Simulation summary

KNa2Cl3 (potassium sodium chloride) (Immm, #71) / PBEsol / hole mass (harmonic mean over directions): 1.436 m_e / shear modulus (Hill average): 12.29 GPa / Young's modulus (Hill average): 31.16 GPa / Poisson's ratio (Hill average): 0.268 / longitudinal speed of sound in a polycrystal: 4.268 km/s
SnPtS2Se2 (C2/m, #12) / PBE+D3(BJ) / volume: 21 Å³/atom
TaInSe2 (P-6m2), (11-20) surface, 8.5 Å film / PBEsol / surface energy: 1.0 J/m2
AgI (I4/mmm), Se substituting for I, under -0.8% of biaxial strain in the (001) plane, 1 in 16 / PET-OMat-S (machine-learned potential) / substitution energy: 0.5 eV